[ωB97M-V/C-PCM//B3LYP-D4] aqueous Ge–Si oxidation reaction between H2O2 and the GeH2(OH)–SiH3 molecular cluster model of SiGe, reactants plus 3 explicit H2O, etchant conc. 1 M, multistep oxidative route (remark: this method missed its lab check; the change with temperature is unreliable; ωB97M-V's barriers for Ge and SiGe are far above those from measured etch rates): log10 of the Eyring rate per bond in s⁻¹ (80 °C, 1 mol/L of etchant) = -1.7
[PBE0-D3(BJ)/SMD//B3LYP-D4] the aqueous cleavage of the Si-N bond of Si(NH2)(OH)2-NHSiH3 (a cluster model of silicon nitride) by HF2⁻, 3 further explicit waters, etchant at 1 mol/L, associative path (remark: this method missed its lab check; the change with temperature is unreliable; probably overstates the barrier, as another protonated group would leave first; ωB97M-V's Si-N barriers are far below those from measured etch rates): log10 of the Eyring rate per bond in s⁻¹ (80 °C, 1 mol/L of etchant) = 4.8
[ωB97M-V/C-PCM//B3LYP-D4] H2F3⁻-induced Si–H bond rupture in SiH(SiH3)2-H (a molecular model of silicon) in aqueous media, with 3 extra explicit water molecules and 1 M etchant, via an associative route (remark: this method missed its lab check; the change with temperature is unreliable): log10 of the Eyring rate per bond in s⁻¹ (80 °C, 1 mol/L of etchant) = -1.9
[ωB97M-V/C-PCM//B3LYP-D4] aqueous cleavage of the Si-O bond of SiF2-O in the ring SiF2O(SiH2O)3 (a cluster model of SiO2) by HF, with 3 extra explicit water molecules and 1 M etchant, via an associative route (remark: this method missed its lab check; the change with temperature is unreliable): log10 of the Eyring rate per bond in s⁻¹ (80 °C, 1 mol/L of etchant) = 2.6
[LC-ωPBE-D3(BJ)/SMD//B3LYP-D4] aqueous oxidation of the Si-Si bond of SiH2-SiH2 in the ring SiH2(SiH2)3 (a cluster model of amorphous silicon) by peracetic acid, reactants plus 3 explicit H2O, etchant conc. 1 M, multistep oxidative route (remark: this method missed its lab check; the change with temperature is unreliable): log10 of the Eyring rate per bond in s⁻¹ (80 °C, 1 mol/L of etchant) = -5.0
[DLPNO-CCSD(T)/CBS//B3LYP-D4 plus ωB97M-V/SMD solvation] aqueous cleavage of the Si-O bond of SiH(OH)2-OSiH3 (a cluster model of hydrogen silsesquioxane) by acid hydrolysis with H3O⁺, with 3 extra explicit water molecules and 1 M etchant, via an associative route (remark: this method missed its lab check; the change with temperature is unreliable; probably too high, as the hydronium must stay beside the bond): log10 of the Eyring rate per bond in s⁻¹ (80 °C, 1 mol/L of etchant) = -2.0, log10 of the Eyring rate per bond in s⁻¹ (160 °C, 1 mol/L of etchant) = -1.1
[ωB97M-V/C-PCM//B3LYP-D4] reaction of NH2OH, via its O atom, with the Ta2O5 cluster model TaO(OH)2-OTaO(OH)2 that breaks the Ta–O bond in aqueous solution, 3 extra explicit H2O, [etchant] = 1 M, incoming ligand coordinates to the metal first (remark: this method missed its lab check; the change with temperature is unreliable; the metal has fewer neighbors than in many solids, so may react far more easily than its film; the metal may hold too few waters; ωB97M-V's barriers on metals are below measured ones; forms with a further bridge, which can be much lower, were left out): log10 of the Eyring rate per bond in s⁻¹ (80 °C, 1 mol/L of etchant) = 1.5
[ωB97M-V/C-PCM//B3LYP-D4] aqueous In-P scission with OH⁻ as the etching species (In(OH)2(H2O)-PH2 cluster for InP), 3 extra explicit H2O, [etchant] = 1 M, hydrolysis pathway (remark: this method missed its lab check; the change with temperature is unreliable; the metal has fewer neighbors than in many solids, so may react far more easily than its film; the metal may hold too few waters; ωB97M-V's barriers on metals are below measured ones): log10 of the Eyring rate per bond in s⁻¹ (80 °C, 1 mol/L of etchant) = -5.8